Computed values

With LDA on r²SCAN+rVV10 geometries, we obtain for (001)-oriented polar orthorhombic ZrO<sub>2</sub> (space group Pca2_1) between short-circuited titanium-terminated TiN(111) electrodes (8 cation planes thick, rock-salt TiN strained to fit the film, abrupt single-domain model, polarization counted from cubic fluorite, with 1/2 F added for each outermost cation at its top interface, polarized away from the top interface) (remark: not checked against measurements; a band edge is near the Fermi level in r2SCAN+rVV10, so carriers may spill into the film; electrons in the film probably pin an interface's barrier; a band edge is near the Fermi level in r2SCAN+rVV10, so carriers may spill into the film in the reference capacitor; electrons in the film probably pin an interface's barrier in the reference capacitor) an n-type Schottky barrier shift at the top interface with respect to the stoichiometric case of -0.07 eV.
With RPBE, we obtain for F diffusion along the Σ13 symmetric tilt grain boundary of bcc Mo with boundary plane (431) and tilt axis [-111] (remark: the same calculation in r2SCAN missed its lab check) a F_i migration barrier, [-111] direction of 0.62 eV and a F_i migration barrier, [2-57] direction of 1.65 eV.
With r²SCAN+rVV10, we obtain for a substrate-free HfO<sub>2</sub> film 6 cation layers thick, cut parallel to the (100) plane of the non-polar Pbcn crystal (4.9 × 5.7 × 5.2 Å cell setting, -3% equibiaxial strain, adsorbate-free) (remark: not checked against measurements; it may have no barrier to the lower form; only metastable) a surface energy (mean of both faces, relative to the equally strained crystal) of 2.50 J/m², an E<sub>rel</sub> (ref. bulk m-phase, P21/c, at zero strain) of 880.9 meV per cation, an E<sub>rel</sub> with respect to the lowest minimum located for this film of 185 meV per cation and a magnitude of the vacuum-level offset between the two faces of 0.24 eV.
With HSE06, we obtain for the Hf-vacancy pair (Hf<sub>Al</sub>–v<sub>O</sub>) in rhombohedral LaAlO<sub>3</sub> (space group No. 167) (lowest-energy structure taken separately for each charge) (remark: not checked against measurements) a (0/1+) donor level above the valence band of 5.04 eV.
Calculations on a near-interfacial N atom occupying one O site in a stack of SiO<sub>2</sub> on the polar planes of 4H-SiC (0.9 Å from interface 1 on the amorphous SiO<sub>2</sub> side, Si-face (0001) 4H-SiC/SiO<sub>2</sub> interface, bonded to 2 Si atoms) with HSE06 (remark: one site in one model; its rebonding leaves an atom further out short of a bond; this method missed its lab check) yield an isotropic N-14 hyperfine coupling constant of the atom with the largest spin density, charge state +2 of 22.5 MHz.
Calculations on O-deficient, La-doped monoclinic HfO<sub>2</sub> (P21/c), 12.5% of cation sites holding La and 3.12% of O sites empty for charge neutrality (+2% biaxial strain relative to the polar phase's (001) plane, lowest-energy orientation for this phase, one Hf<sub>28</sub>La<sub>4</sub>O<sub>62</sub> SQS cell) with r²SCAN+rVV10 yield a unit-cell volume per cation site of 35.77 Å3 and a mean in-plane stress (tensile positive) of 0.2 GPa.
Calculations on diamond(100)-(2×1), with one H on each dimer atom, after replacing 7.9 H per nm² by Br (simulation cell with a 1.01 nm² cross-section parallel to the surface) with r²SCAN+rVV10 (remark: from a provisional projection) yield a ⟨ICOHP⟩ of intact C–C back bonds, before modification, surface C sites taking up 1 added Br of -10.07 eV and a final-state average ICOHP of the unbroken back bonds to C of surface C atoms having 1 added Br neighbors of -10.16 eV.
Calculations on an O atom (bonded to 2 Ga and 1 Zn; 3.24 Å from the defect) at interstitial H (charge -1; as a hydroxyl; nearest metals Zn at 2.2 Å, Zn at 2.5 Å, Ga at 2.7 Å, Ga at 2.8 Å and Ga at 3.0 Å) in amorphous Ga-Zn oxide (Ga:Zn = 1:1) with r²SCAN (remark: not checked against measurements; a learned potential made the glass; metals trap two of the electrons; without the cell's charged background, about 0.2 eV higher per unit of positive charge; with the core hole its sign may differ) yield an initial-state ΔBE(O 1s) vs. the O mean in the defect-free film of 0.14 eV and an O 1s BE shift (initial state only, same atom, defective minus pristine) of 0.00 eV.
With harmonic transition-state theory on RPBE//rev-vdW-DF2, we obtain for the reaction HfNCl* + H* → HfN* + HCl* on Hf/N-terminated HfN(100) (remark: freeing the products takes more than this barrier; the path's real top is probably higher; only an estimate, as no saddle converged; a reactant or product has no intact minimum) a log10 of the forward rate constant in s⁻¹ at 200 °C, per site at unit coverages of -17.2, a log10 of the forward rate constant in s⁻¹ at 300 °C, per site at unit coverages of -11.7 and a log10 of the forward rate constant in s⁻¹ at 400 °C, per site at unit coverages of -7.8.
With harmonic transition-state theory on rev-vdW-DF2, we obtain for Si<sub>2</sub>H<sub>6</sub>* + F* → SiH<sub>3</sub>SiH<sub>2</sub>* + HF* on Si/Ti-terminated C54-type TiSi<sub>2</sub>(131) (a < b < c setting) (remark: this method missed its lab check on barriers; an adsorbate has partly split) a log10 of the site-normalized backward rate constant in s⁻¹ at unit coverages, 300 °C of 2.1.
With rev-vdW-DF2, we obtain for the reaction CH3NCH* → CH3NC* + H* on Al/Ru-terminated RuAl(110) (remark: not checked against measurements) a Δ<sub>r</sub>E for separately adsorbed species of -0.06 eV.
With RPBE//rev-vdW-DF2, we obtain for the reaction SiH2I2* → SiHI2* + H* on Si-terminated NbSi2(10-12) precovered with 7.8 CH3O per nm² (1.53 nm² cell) (remark: the surface itself rearranges; it may split as it lands; the barrier may be too high, as the path starts above the reactants' lowest state; the layer rearranges into a higher form than its reference, and a lower one may exist; the barrier may be too low, as DFT didn't follow the whole path; the reactant is unbound in this method, so this means little) an activation energy from the adsorbed reactant of 2.14 eV.
Calculations on the reaction O-SiCl3* + H2 → O-SiHCl2* + HCl (co-reactant's ligand exchange; following O-H* + SiCl4 → O-SiCl3* + HCl; the grafted Si is bonded to one O of the surface) on OH-terminated α-cristobalite SiO<sub>2</sub>(101) with 4.9 OH nm⁻² as single silanols (calculated in a cell of 1.63 square nanometers) with HSE06-D3(BJ)//r²SCAN+rVV10 yield a theoretical band gap of the thin slab before the reaction step (surface states included) of 7.70 eV, an energy of the slab's highest occupied state with respect to vacuum prior to reaction of -9.14 eV, a vacuum-referenced LUMO level of the slab prior to the reaction of -1.44 eV, a theoretical transition-state bandgap of the thin slab with surface states included of 6.15 eV, a theoretical E<sub>LUMO</sub> − E<sub>HOMO</sub> of the thin slab after the step (surface states counted, any volatile product removed) of 7.65 eV and a slab HOMO energy vs. vacuum after reaction (any gas-phase product removed) of -8.94 eV.
With r²SCAN, we obtain for an H atom (neighbours Ga at 1.78 Å (which has 4 O), In at 1.95 Å (4 O); nearest O at 2.36 and 2.39 Å) at interstitial H (charge -1; as H on metal; nearest metals Ga at 1.8 Å, In at 2.0 Å, In at 2.7 Å, Ga at 3.2 Å and In at 3.4 Å) in In-Ga-O in the amorphous phase (In:Ga at. ratio 1:2) (remark: such values missed their lab check, which had only other elements; a learned potential made the glass; usually not the lowest form at this charge) a ²H quadrupole coupling constant C_Q of -0.036 MHz and an asymmetry η<sub>Q</sub> of the quadrupole coupling tensor of 0.87.
With r²SCAN+rVV10, we obtain for MoO<sub>2</sub>Cl<sub>2</sub> on a fluorinated bixbyite Y<sub>2</sub>O<sub>3</sub>(111) slab with 9.3 surface F per nm² (non-dissociative adsorption, θ = 0.52 nm⁻²) (remark: not checked against measurements; one of several forms of this termination) an adsorbate binding energy E<sub>b</sub> (more negative = stronger binding) of -2.22 eV.
Calculations on Fd-3m Si_(1−x)Be_x with x = 1.56% (7.7×10²⁰ substitutional Be atoms per cm³) (periodic neutral impurities, r2SCAN lattice of the undoped host) with r²SCAN (remark: the same calculation in HSE06 missed its lab check) yield a relative spin-orbit correction to the hole conductivity mass (host bands held rigid, equal hole density) of 1 %.
Calculations on Si/Sn co-doped orthorhombic Pbcn HfO<sub>2</sub> with 6.25% Si and 6.25% Sn on the cation sites (σ = 0, single SQS configuration, Hf<sub>28</sub>Si<sub>2</sub>Sn<sub>2</sub>O<sub>64</sub>) with HSE06 on r²SCAN+rVV10 geometries (remark: not checked against measurements; the polar phase is strongly distorted) yield an energy difference from the polar Pca2_1 phase, E − E(Pca2_1) of -32.1 meV per formula unit.
With r²SCAN on HSE06 geometries, we obtain for the C-Mg pair (C<sub>O</sub>–Mg<sub>Zr</sub>) in m-ZrO<sub>2</sub> (charge +1, spin 1/2, on the O site with 3 Zr at a mean 2.09 Å, about C1 symmetry, nucleus: Zr with 7 O at 2.10 to 2.20 Å, 3.36 Å from the atom with the most spin) (remark: this charge is never the stable one; the isotropic part is numerically unsure by about 3 MHz; the isotropic part lacks core polarization; in a test radical the isotropic part was over 25% off the all-electron value) a ⁹¹Zr isotropic hyperfine coupling constant of -8.49 MHz.
With optB88-vdW//rev-vdW-DF2, we obtain for NiCp(NO) adsorbed on Si-terminated NiSi2(111) precovered with 15.6 Ni per nm² (1.15 nm² of surface per periodic cell) (remark: the same calculation in rev-vdW-DF2 missed its lab check on clean surfaces) an adsorption energy ΔE<sub>ads</sub> (exothermic negative) of -2.44 eV.
With optB88-vdW//rev-vdW-DF2, we obtain for SiCl4 adsorbed on Ni-terminated δ-Ni2Si(100) (axes b < a < c) precovered with 22.9 Ni per nm² (1.05 nm² of surface per periodic cell) (remark: the same calculation in rev-vdW-DF2 missed its lab check on clean surfaces) an adsorption energy ΔE<sub>ads</sub> (exothermic negative) of -0.99 eV and a change in adsorbate binding energy from the clean surface (positive = weakened, negative = strengthened) of -0.01 eV.
With rev-vdW-DF2, we obtain for the reaction HI* → H* + I* on Ir(111) precovered with 7.8 CO per nm² (1.03 nm² cell) (remark: this method missed its lab check on clean surfaces' barriers; the layer rearranges into a higher form than its reference, and a lower one may exist; any barrier to entering the layer is left out; the saddle is mainly another motion than the bond's breaking) a saddle-point energy with respect to the gaseous reactant of -0.29 eV.
Calculations on isolated Mn(ads) at step B (triangular microfacet) of Pd(111) with transition-state theory on RPBE with PBEsol's prefactor (remark: the same calculation in r2SCAN+rVV10 missed its lab check on barriers; the slab's magnetism may be an artefact) yield a single-path rate of adatom descent at the step via the hopping mechanism at 25 °C of 400 s⁻¹, a single-path rate of adatom descent at the step via the hopping mechanism at 100 °C of 38000 s⁻¹, a single-path rate of adatom descent at the step via the hopping mechanism at 250 °C of 6.6e+06 s⁻¹ and a single-path rate of adatom descent at the step via the hopping mechanism at 400 °C of 1.2e+08 s⁻¹.
Calculations on the gas-phase dissociative ionization e⁻ + Sn(NMe2)3 → Sn(NMe2)2 + NMe2⁺ (rearranged) + 2 e⁻ with ωB97M-V//ωB97X-D3(BJ) (remark: not checked against measurements) yield a thermochemical onset at 0 K of 6.54 eV.
Calculations on the short-circuited Ru/wz-Al<sub>0.67</sub>Sc<sub>0.33</sub>N/Ru heterostructure with all layers (0001)-oriented (8 cation planes thick, ordered alloy with zigzag chains of the rarer cation, hcp Ru strained to fit the film, abrupt single-domain model, with 1 N added for each outermost cation at its top interface, polarized away from the top interface, at the interface that the polarization points toward) with r²SCAN+rVV10 (remark: not checked against measurements) yield an area-normalised count of contacts from film aluminum to electrode ruthenium of 15.7 per nm², a shortest contact distance between film Al and electrode Ru atoms of 2.59 Å, an average Al(film)–Ru(electrode) bond length of 2.84 Å, an area-normalised count of contacts from film scandium to electrode ruthenium of 14.5 per nm², a shortest contact distance between film Sc and electrode Ru atoms of 2.78 Å and an average Sc(film)–Ru(electrode) bond length of 3.24 Å.
Calculations on the Mg-Y pair (Mg<sub>Al</sub>–Y<sub>Al</sub>) in alpha-Al<sub>2</sub>O<sub>3</sub> (defect charge of -1) with r²SCAN yield a Bader atomic charge at a single Al site (distance to defect centre: 2.9 Å) of 2.51 e, a Bader atomic charge at a single O site (distance to defect centre: 3.0 Å) of -1.65 e, a Bader atomic charge at a single O site (distance to defect centre: 3.1 Å) of -1.63 e, a Bader atomic charge at a single O site (distance to defect centre: 3.2 Å) of -1.65 e, a Bader atomic charge at a single O site (distance to defect centre: 3.4 Å) of -1.61 e and an avg. Bader charge (2 Al sites, 3.6 Å from defect center) of 2.51 e.
Calculations on the reaction Rh(C2H4)2(acac)* → Rh(CH3C(O)CHC(CH2)O)(C2H4)2* + H* on Rh(111) precovered with 5.7 NH per nm² (1.57 nm² cell, acac: acetylacetonate) with harmonic transition-state theory on RPBE//rev-vdW-DF2 (remark: the barrier may be far too high, as the path may not begin at the reactant's lowest pose; any barrier to entering the layer is left out; may be too fast, as any rise to the separated fragments isn't counted) yield a log10 of the unblocked reaction probability per gas-surface encounter at 300 °C (no blocking by the layer) of -35.9.
With HSE06, we obtain for the F-La pair (F<sub>O</sub>–La<sub>Zr</sub>) in ordered Hf<sub>0.5</sub>Zr<sub>0.5</sub>O<sub>2</sub> (space group No. 7) (polar orthorhombic phase, Hf and Zr in alternate (001) planes, charge -1, spin 1/2, on the O site with 1 Hf and 2 Zr at a mean 2.11 Å, about C1 symmetry, nucleus: Hf with 7 O at 2.04 to 2.25 Å, 3.48 Å from the atom with the most spin) (remark: hardly checked against measurements for such a metal; this charge is never the stable one; the isotropic part lacks core polarization) an isotropic hyperfine coupling constant of ¹⁷⁷Hf of 10.8 MHz and a ¹⁷⁷Hf dipolar HFC A<sub>dip</sub> (A∥ = A<sub>iso</sub> + 2A_dip) of -0.35 MHz.
With r²SCAN, we obtain for an O atom (bonded to 3 Ga; 2.90 Å from the defect) at an O vacancy holding one H (charge -1; as H on metal; the missing O was bonded to 3 Ga; nearest metals Ga at 1.7 Å, Ga at 1.9 Å, Ga at 2.1 Å, Ga at 3.1 Å and Ga at 3.3 Å) in amorphous Ga2O3 (remark: such values missed their lab check; a learned potential made the glass; metals trap two of the electrons; includes a lasting rearrangement of the glass) an electric quadrupole coupling constant C_Q of the O-17 nucleus of 4.90 MHz and an asymmetry η<sub>Q</sub> of the quadrupole coupling tensor of 0.70.
Calculations on the C-Y pair (C<sub>N</sub>–Y<sub>Al</sub>) in AlN (charge +3, atom: Y with 4 N at 2.15 to 2.95 Å and 1 C at 2.42 Å, part of the defect) with r²SCAN yield a ground-state partial charge on yttrium from Bader analysis of 1.95 e.
Calculations on Fe on a lattice site in Ge (at the measured lattice, charge -2, spin 2, about D2d symmetry, nucleus: Ge with 4 Ge at 2.43 to 2.45 Å, 6.17 Å from the atom with the most spin, mean of 4 alike) with DD-PBE0 on HSE06 geometries yield a net spin within the atom's Voronoi cell of 0.010 electrons.
With r²SCAN+rVV10, we obtain for the reaction Ga(CH3)3(g) → Ga(CH3)2* + CH3* (dissociative adsorption; Ga(CH3)2 goes to the As atom and CH3 to the Ga atom) at two bonded surface atoms (bare Ga and bare As) on GaAs (110) (clean surface, in-plane strain +3.0%) (cell cross-section 1.44 nm² parallel to the surface) a zero-point vibrational contribution to ΔE<sub>ads</sub> in the pre-reaction state of 0.03 eV and a ZPE contribution to the overall reaction energy, from the separated reactants to the product of 0.05 eV.
With PBEsol on HSE06 geometries, we obtain for the Al-F pair (Al<sub>Ti</sub>–F<sub>O</sub>) in rutile TiO<sub>2</sub> (space group No. 136) (charge +1, spin 1/2, about C1 symmetry, nucleus: Al with 5 O at 1.85 to 1.94 Å and 1 F at 1.92 Å, part of the defect, 1.94 Å from the atom with the most spin) (remark: the sign means little, as η is near 1) a ²⁷Al quadrupolar coupling constant of 3.69 MHz.